Computed values

HSE03+SOC predicts that the monoclinic Na3Tl2Br5 (100) surface [C2/m] (18.9 Å thick film) has an electron affinity of 2.96 eV.
OFR2 predicts that the (110) surface of GaAlNP [Pmc21] (15.2 Å film) has an electron affinity of 4.12 eV.
GGA-PBEsol gives the (100) surface of LaSeCl [Pnma] (15.0 Å film) an electron affinity of 4.55 eV.
r2SCAN+rVV10 gives the cubic BaF2 (110) surface [Fm-3m] (4.3 Å thick film) an electron affinity of 0.59 eV.
HSE predicts that the tetragonal GeSi3 (100) surface [P-4m2] (film thickness: 9.7 Å, termination: H) has an electron affinity of 3.35 eV.
TASK predicts that substitutional tin on the hafnium site (SnHf) (next to 2 S and 4 Se) in a sheet of Hf2Zr3S7Se3 (1 out of 4) has an electron affinity of 5.20 eV.
WC predicts that the tetragonal RbLi2F3 (100) surface [I4/mmm] (5.8 Å thick film) has an electron affinity of 1.07 eV.
r²SCAN gives the (100) surface of Cs2SnBr4I2 [I4/mmm] (11.9 Å film) an electron affinity of 5.13 eV.
PBEsol+D3(BJ) gives the orthorhombic Ag2GeS2Te (010) surface [Imm2] (5.9 Å thick film) an electron affinity of 4.72 eV.
N12-SX gives the monoclinic Ba4PbAt4 (110) surface [C2/m] (9.6 Å thick film) an electron affinity of 2.07 eV.
HISS+SOC predicts that the orthorhombic KGeNO (100) surface [Pca2_1] (8.6 Å thick film) has an electron affinity of 1.63 eV.
r²SCAN predicts that the (010) surface of Ga2AlNAs2 [Cm] (5.6 Å film) has an electron affinity of 4.41 eV.
HSEsol+SOC gives the (100) surface of MgCd2S3 [Cmc21] (12.2 Å film) an electron affinity of 3.87 eV.
HSE06+D3 gives a two-dimensional crystal of monoclinic ZrS2I2 [C2/m] (number of layers: 1) an electron affinity of 4.30 eV.
r²SCAN gives a sheet of WO2Cl2 [Cc] (1 layer) an electron affinity of 5.85 eV.
r²SCAN gives the tetragonal scheelite BiVO4 (101) surface (9.3 Å thick film) an electron affinity of 3.48 eV.